| Crystal | Symmetry | Method | Volume [Å³ per atom] |
|---|---|---|---|
| Cd3La4Ge | P4/mmm | r²SCAN | 29 |